DFT results

gaseous YCl2Br⁻, doublet, anion of: bromodichloroyttrium by ωB97X-D3(BJ) → r(Y-Cl) (center to ligand) 2.506 Å, r(Y-Br) 2.663 Å, Br–Y–Cl interatomic angle 116 degrees, angle subtended at Y by two Cl atoms 115 degrees